Simulation summary

According to PET-MAD-S 1.6 (machine-learned potential), PbSn$_{4}$S$_{5}$ in #12 has a cell volume per atom of 25.2 A^3/atom.
According to vdW-DF2, Be$_{2}$Hg$_{2}$STe$_{3}$ in #25 ((001) in-plane biaxial strain of -3%) has a cell volume per atom of 28.2 A^3/atom.
At the r2SCAN level, VPdGa$_{2}$ in #123 (lattice parameters set to VNiGa$_{2}$ values) shows a resistivity–mean free path product in the basal plane of 13.06 10⁻¹⁶ Ω m² and a c-axis resistivity–mean free path product of 8.557 10⁻¹⁶ Ω m².
At the N12 level, Sr$_{2}$Pd in #225 (remark: without LO-TO splitting) shows a highest optical phonon frequency at Γ of 131 cm⁻¹.
At the MACE-MPA-0 (machine-learned potential) level, Cu$_{2}$CdSnSe$_{2}$S$_{2}$ in #42 shows a cell volume per atom of 23.5 A^3/atom.
According to r2SCAN, Na2HgSiSe4 in I-42m has a conduction-band effective mass of 0.28 mₑ.
At the PBEsol level, MgCd2ZnS4 in Pmm2 shows a bulk modulus K of 64 GPa.
At the HSE06 level, Ga$_{6}$AlAsSb$_{6}$ in #44 (uniaxial [100] strain of +0.5%) shows a cell volume per atom of 28.1 A^3/atom.
At the r2SCAN level, Mn$_{2}$CoGe in #216 (shear strain of +1.5% between the [110] and [001] directions) (remark: doubtful: the run may have ended in a false, metastable or unconverged electronic or spin state) shows a lowest zone-centre optic mode frequency (negative when imaginary) of 146.7 cm⁻¹.
According to PBEsol, TiRuAl$_{4}$ in #65 has a cell volume per atom of 18.1 A^3/atom.
At the WC level, delta-AuSn in P63/mmc (+2.4% biaxial strain in the (0001) plane) shows a lowest zone-centre optic mode frequency (negative when imaginary) of 41.54 cm⁻¹.
According to HSE06, CuAt in #216 (remark: without LO-TO splitting) has a highest optical phonon frequency at Γ of 112 cm⁻¹.